cadmium mercury zinc sulfide CdHg$_3$ZnS$_5$ (Cm), neutral hydrogen interstitial defect, 30-atom cell; DFT (r2SCAN); largest atomic shift in the host crystal 0.996 angstrom
magnesium nickel oxide MgNi$_4$O$_8$ (R$\bar{3}$m), neutral oxygen self-interstitial, 26-atom cell; DFT (r2SCAN); largest atomic shift in the host crystal 0.121 angstrom
yttrium ruthenium iodide Y$_6$RuI$_{10}$ (P$\bar{1}$), neutral oxygen interstitial defect, 34-atom cell; hybrid DFT (HSE06); largest atomic shift in the host crystal 0.453 angstrom
Zr10Ga6N (P-31m), neutral Zr vacancy (site 3 of 3), 34-atom cell; DFT (r2SCAN); largest atomic shift in the host crystal 0.304 angstrom